formula  space group  case  theory  density-of-states mass of the holes in HSE06 [mₑ]
orthorhombic zinc germanium nitride  -  -  HSE06 with spin-orbit coupling where it matters, at 300 K  1.57
tetragonal thallium indium ditelluride  I4/mcm, #140  -  HSE06 with spin-orbit coupling where it matters, at 300 K  0.60
chalcopyrite BeSiAs2  -  -  HSE06 with spin-orbit coupling where it matters, at 300 K  0.60
CdIn2GeN4  Pmn21  carriers: holes  HSE06 with spin-orbit coupling where it matters, at 300 K  1.66